Simulation summary

At the HSE06-D3(BJ)//r2SCAN+rVV10 level, a neutral Sb atom on Si's site in otherwise bare Si(001)-2×1 surface with a full top layer of As atoms (lateral cell area of 2.36 nm²) (remark: r2SCAN+rVV10 missed its lab check; includes a rearrangement of the surface; its electronic state is in doubt) shows an energy of the atom in the third layer under a dimer row relative to the ninth layer of 0.24 eV. According to RPBE//r2SCAN+rVV10, a neutral Sb atom on Si's site in clean Si(001)-2×1, with its top layer of P (2.36 nm² cell) (remark: r2SCAN+rVV10 missed its lab check; a carrier lies partly on the slab's underside; a state is metallic, and so sensitive to the k-mesh; includes a rearrangement of the surface) has a third-layer under-dimer-row segregation energy relative to the ninth layer, negative if favourable of 0.22 eV. At the rev-vdW-DF2//r2SCAN+rVV10 level, a neutral N atom on Si's site in otherwise bare Si(001)-2×1 surface with a full top layer of P atoms (lateral cell area of 2.36 nm²) (remark: r2SCAN+rVV10 missed its lab check; includes a rearrangement of the surface) shows an energy of the atom in the third layer under a dimer row relative to the ninth layer of -0.97 eV, an E_seg(9→4), inter-row site, negative = favourable of 0.28 eV, a segregation energy to the 4th atomic layer from the 9th, under a dimer row (negative = energetically favored) of -0.53 eV and an E_seg(9→6), negative = favourable of 0.03 eV.